First-principles data

Calculations on Sc₃MoN₄ (P-1, #2) with HSE06 yield a formation energy of -1.68 eV per atom.
Calculations on LiCu₆ (R-3, #148) with r2SCAN yield a formation energy of -0.01 eV per atom.
Calculations on CaAgInSe₃ (Cm, #8) with r2SCAN+rVV10 yield a formation energy of -0.96 eV per atom.
Calculations on NbVCo (Cmcm, #63) with r2SCAN yield a formation energy of -0.11 eV per atom.
With r2SCAN+rVV10, we obtain for Cs₃Au₃P₂ (R-3m, #166) a formation energy of -0.60 eV per atom.
Calculations on Gd₃Pt (Pnma, #62) with r2SCAN yield a formation energy of -0.70 eV per atom.
Calculations on ScZr₄N₄ (I4/m, #87) with r2SCAN yield a formation energy of -1.78 eV per atom.
Calculations on Ba₂GaSn₃ (Cm, #8) with r2SCAN yield a formation energy of -0.67 eV per atom.